Compound & Space group & System & Functional & Result \\
\hline
α-Al2O3 & R-3c & Ca on Al's site next to Mg on Al's site, charge -1, spin 1/2, about C1 symmetry, nucleus: Al with 6 O at 1.82 to 1.98 Å, 1.92 Å from the atom with the most spin & HSE06 & ²⁷Al quadrupolar coupling constant 3.84 MHz; EFG asymmetry parameter η 0.23; net spin within the atom's Voronoi cell -0.008 electrons; s contribution to the site's PAW-sphere spin magnetisation -0.002 electrons; p-orbital spin population in the atom's PAW sphere -0.004 electrons; integrated d spin density inside the atomic PAW sphere -0.002 electrons \\
2H-AlN & - & nearest-neighbor N$_{i}$–Hf$_{Al}$ pair, charge +1, spin 1/2, about C1 symmetry, nucleus: Al with 4 N at 1.80 to 1.86 Å, 1.8 Å from the atom with the most spin & PBEsol on HSE06 geometries & ²⁷Al quadrupolar coupling constant 5.35 MHz; net spin within the atom's Voronoi cell 0.009 electrons \\